Ba2Mn2Sb3Bi in I4mm, (001) biaxial strain, ε = +1.5%; DFT-PBE; length of lattice vector a: 4.559 Å; length of lattice vector c: 24.49 Å; ρ: 6.256 g/cm³; nearest-neighbor distance averaged over all atoms: 3.092 Å; shortest center-to-vertex distance in the Sb coordination polyhedron: 2.752 Å; maximum first-shell Sb–neighbour separation r_max: 3.606 Å